| Crystal | Space group | Case | Method | Result |
|---|---|---|---|---|
| Ca$_2$Mg$_5$Si$_8$O$_{22}$F$_2$ | C2/m | - | r2SCAN meta-GGA | root-mean-square displacement of fluorine atoms along a at 298 K 0.086 Å; rms displacement of F along the b axis at 298 K 0.084 Å; rms vibrational amplitude of fluorine in the c direction at 298 K 0.083 Å |
| AgMg$_2$GaS$_4$ | I$\bar{4}$2m | - | r2SCAN meta-GGA | maximum thickness-shear-mode (TSM) coupling coefficient k² 3.5 %; largest effective transverse piezoelectric coefficient of a clamped film 0.27 C m⁻²; highest figure of merit for piezoelectric energy harvesting 1.1 GPa |
| Ag$_2$AsPSe$_4$ | P1 | - | r2SCAN and r2SCAN+rVV10 | highest longitudinal-optic (LO) polar mode frequency 380 cm^-1 |
| ScIn2CrO6 | R3 | at 300 K | r2SCAN+U | phonon thermal conductivity (κ$_{ph}$) 12 W/mK; lattice contribution to thermal conductivity in the isotopically pure limit 12 W/mK; κ$_L$ at 100 nm grain size 6.0 W/mK; lattice contribution to the thermal diffusivity 4.4 mm²/s; constant-volume heat capacity 2.75 MJ/(m³ K); heat-capacity-weighted anharmonic linewidth-to-frequency ratio in percent 1.5 |
| MgIn$_2$Te$_2$Se$_2$ | C2 | - | r2SCAN meta-GGA | index of refraction (polarization at polar angle 5° from z, azimuth 0° from x) 2.556; refractive index for polarisation parallel to the b-axis 2.596; index of refraction (polarization at polar angle 85° from z, azimuth 180° from x) 2.667 |
| Li2SrSnS4 | I-42m | - | r2SCAN meta-GGA | heat capacity per unit mass at constant volume and 298 K 0.514 kJ/(kg K) |
| glaserite-type K$_3$LuV$_2$O$_8$ | - | electrons in the conduction band | r2SCAN with spin–orbit coupling | thermopower S with 1e+18 carriers/cm³ at 900 K -775 μV/K; thermopower S with 1e+19 carriers/cm³ at 900 K -576 μV/K; thermopower S with 1e+20 carriers/cm³ at 900 K -379 μV/K; thermopower S with 1e+21 carriers/cm³ at 900 K -189 μV/K |
| CaTm$_2$S$_4$ | Pnma | at 600 K | r2SCAN meta-GGA | heat-carrier mean free path (median) 22 nm; median velocity of the phonons responsible for heat conduction 2.3 km/s; median relaxation time of heat-carrying phonons 8.0 ps |